{"formula": "hydrolytic Si–N scission mediated by aqueous H3PO4 in a Si(NH2)3-NH2 cluster representing silicon nitride", "case": "explicit solvation by 3 further H2O, 1 mol dm⁻³ etchant, associative mechanism as an alternative to the lowest route found", "xc": "DLPNO-CCSD(T)/CBS//B3LYP-D4 plus ωB97M-V/SMD solvation", "remark": "this method missed its lab check; ωB97M-V's Si-N barriers are far below those from measured etch rates", "Gibbs free energy barrier at 25 °C (largest rise from the reactants or any preceding minimum) [kJ mol⁻¹]": 45.2}
{"formula": "aqueous cleavage of the Si-Si bond of Si(OH)-Si at a corner of a ten-atom cage cut from silicon and capped with H, as on a (111) face (a cluster model of silicon) by HF with H3O⁺", "case": "3 more waters included explicitly, 1 mol dm⁻³ etchant with its components already associated, proceeds associatively, not by the lowest path found", "xc": "ωB97M-V/C-PCM//B3LYP-D4", "remark": "this method missed its lab check", "Gibbs free energy barrier at 25 °C (largest rise from the reactants or any preceding minimum) [kJ mol⁻¹]": 131.1}
{"formula": "the aqueous cleavage of the Si-Si bond of Si(OH)3-SiH2F (a cluster model of silicon) by water", "case": "3 further explicit waters, in pure water, associative path", "xc": "ωB97M-V/C-PCM//B3LYP-D4", "remark": "this method missed its lab check", "Gibbs free energy barrier at 25 °C (largest rise from the reactants or any preceding minimum) [kJ mol⁻¹]": 104.0, "decadic logarithm of the Eyring–Polanyi rate per bond in s⁻¹ at 25 °C in neat water": -5.4}
{"formula": "Si–N bond cleavage by aqueous HF2⁻ in the silicon nitride cluster model Si(NH2)2(OH)-NHSiH3", "case": "A-type (associative) path, +1 explicit H2O, 1 M etchant", "xc": "DLPNO-CCSD(T)/CBS//B3LYP-D4 plus ωB97M-V/SMD solvation", "remark": "this method missed its lab check; probably overstates the barrier, as another protonated group would leave first; with so few waters the barrier may be far off; ωB97M-V's Si-N barriers are far below those from measured etch rates", "Gibbs free energy barrier at 25 °C (largest rise from the reactants or any preceding minimum) [kJ mol⁻¹]": 72.1, "log10 of the pseudo-first-order Eyring rate constant per bond in s⁻¹ at 25 °C and 1 mol/L etchant": 0.2}